First-principles data

amorphous Ge10Sb8Te82 was studied in r2SCAN with HSE06's shift (remark: a learned potential made the glass), where its refractive index at a wavelength of 1550 nm equals 4.788. amorphous Sn63Ga22Zn15 oxide was studied in r2SCAN+rVV10 (remark: a learned potential made the glass), where its clamped-ion relative permittivity equals 4.18 and its static dielectric constant equals 15.7. amorphous (Al$_{2}$O$_{3}$)$_{0.389}$(ZrO$_{2}$)$_{0.542}$(TiO$_{2}$)$_{0.069}$ was studied in r2SCAN+rVV10 (remark: a learned potential made the glass; this method failed its lab check; its conductivities tend to be low), where its Allen-Feldman thermal conductivity at 600 K equals 1.37 W m-1 K-1. Within r2SCAN+rVV10, amorphous (Al$_{2}$O$_{3}$)$_{0.6}$(SiO$_{2}$)$_{0.4}$ (remark: a learned potential made the glass) is found to have a harmonic vibrational heat capacity per unit mass at 100 K of 0.228 J g⁻¹ K⁻¹, a harmonic vibrational heat capacity per unit mass at 150 K of 0.398 J g⁻¹ K⁻¹, a harmonic vibrational heat capacity per unit mass at 200 K of 0.548 J g⁻¹ K⁻¹, a harmonic vibrational heat capacity per unit mass at 250 K of 0.672 J g⁻¹ K⁻¹, a harmonic vibrational heat capacity per unit mass at 300 K of 0.772 J g⁻¹ K⁻¹ and a harmonic vibrational heat capacity per unit mass at 400 K of 0.914 J g⁻¹ K⁻¹. Within r2SCAN+rVV10, amorphous Ge$_{43}$Te$_{38}$Se$_{19}$ (remark: a learned potential made the glass; this method failed its lab check; its conductivities tend to be low) is found to have an Allen-Feldman thermal conductivity at 100 K of 0.148 W m-1 K-1, an Allen-Feldman thermal conductivity at 150 K of 0.155 W m-1 K-1, an Allen-Feldman thermal conductivity at 200 K of 0.158 W m-1 K-1, an Allen-Feldman thermal conductivity at 250 K of 0.159 W m-1 K-1, an Allen-Feldman thermal conductivity at 400 K of 0.161 W m-1 K-1 and an Allen-Feldman thermal conductivity at 500 K of 0.161 W m-1 K-1. Within r²SCAN, amorphous (TiO$_{2}$)$_{0.758}$(Ta$_{2}$O$_{5}$)$_{0.242}$ (remark: a learned potential made the glass) is found to have a static dielectric constant of 25.919. Within HSE, N on O's site in amorphous GeO2 (remark: this method missed its lab check; a learned potential made the glass; only 2 of 6 sites gave a value) is found to have a site-to-site standard deviation of the vertical transition level (+1 → 0) relative to the valence band maximum of 0.23 eV. amorphous Ge$_{36}$Te$_{32}$Se$_{32}$ was studied in r2SCAN+rVV10 (remark: a learned potential made the glass; this method failed its lab check; its conductivities tend to be low), where its harmonic Allen-Feldman heat conductivity at 300 K equals 0.141 W m-1 K-1 and its thermal diffusivity coefficient at 300 K equals 0.113 mm²/s. amorphous (HfO$_{2}$)$_{0.503}$(Ta$_{2}$O$_{5}$)$_{0.227}$(GeO$_{2}$)$_{0.27}$ was studied in r2SCAN+rVV10 (remark: a learned potential made the glass), where its clamped-ion relative permittivity equals 3.97 and its static dielectric constant equals 15.5. Within r2SCAN+rVV10, amorphous (Al$_{2}$O$_{3}$)$_{0.371}$(SiO$_{2}$)$_{0.485}$(P$_{2}$O$_{5}$)$_{0.144}$ (remark: a learned potential made the glass) is found to have a clamped-ion relative permittivity of 2.35 and a static dielectric constant of 5.28. A Cd dopant on a Zn site (CdZn) in amorphous indium-gallium-zinc-oxygen (14.3 at.% In, 14.3 at.% Ga, 14.3 at.% Zn and 57.1 at.% O) (mean across sites) was studied in HSE (remark: this method missed its lab check; a learned potential made the glass), where its vertical charge transition level above the VBM, charge +1 to 0 equals 1.67 eV and its E$_{CBM}$ − ε$_{vert}$(+1→0) equals 0.99 eV. Within r²SCAN, Cr on Ta's site in amorphous Ta2O5 (mean over sites, Fermi level at the valence band's top, against bcc Cr and bcc Ta) (remark: the same calculation in HSE06 failed its lab check; a learned potential made the glass) is found to have a defect formation enthalpy in charge state +1 of 3.68 eV, a defect formation enthalpy in charge state 0 of 4.88 eV, a defect formation enthalpy in charge state -1 of 6.41 eV, a defect formation enthalpy in charge state -2 of 8.31 eV and a defect formation enthalpy in charge state -3 of 11.76 eV.